Calculations on tetragonal Li2ZnSiTe4 in I-42m, #121 with LAK yield an electron effective mass m* of 0.26 m_0. Calculations on Cs2AgBiCl6 double perovskite (-2.4% (001) biaxial strain, out-of-plane dimension fixed) with rev-vdW-DF2 yield an E_strained − E_unstrained of 8.484 meV per atom and a ⟨σ∥⟩ (tension positive) of -1.936 GPa. Calculations on rhombohedral CsRbSn2O3 in R-3m, #166 (-2.4% (10-10) biaxial strain, out-of-plane dimension fixed) with SCAN+rVV10 yield an E_strained − E_unstrained of 7.271 meV per atom and a ⟨σ∥⟩ (tension positive) of -1.897 GPa. Calculations on monoclinic Pb3SnS4 in C2/m, #12 with SevenNet-l3i5 (machine-learned potential) (remark: without LO-TO splitting) yield a highest optical phonon frequency at Γ of 234 cm^-1. Calculations on cubic MnZrF6 in Fm-3m (+0.5% biaxial strain in the (001) plane) with r²SCAN+rVV10 yield a highest spin moment of any atom of 4.430 μB, an E_strained − E_unstrained of 0.541 meV per atom and a ⟨σ∥⟩ (tension positive) of 0.981 GPa. With PBE0, we obtain for GeSb2Se4 in R-3m (-2.25% uniaxial strain along [0001], other dimensions held) a theoretical bandgap of 0.74 eV. With SevenNet-l3i5 (machine-learned potential), we obtain for MgLuCu2 in Fm-3m a G_VRH of 28.67 GPa, a modulus of elasticity (Hill average) of 76.97 GPa, a C11 of 117.2 GPa, a C12 of 63.32 GPa, a C44 of 29.89 GPa and a VRH Poisson's ratio of 0.342. Calculations on tetragonal MnFe5P in P4/mmm, #123 with r2SCAN meta-GGA (remark: doubtful: it relaxed to a cell whose proportions differ from the given one's by over 8%) yield a V/N of 12.9 Å³/atom.